{"formula": "Ag4La3Sn4", "sg": "Immm", "xc": "r²SCAN", "shear modulus [GPa]": 42, "E [GPa]": 105}
{"formula": "Ge3Sc", "sg": "Cmcm", "xc": "r2SCAN+rVV10", "shear modulus [GPa]": 64, "E [GPa]": 155}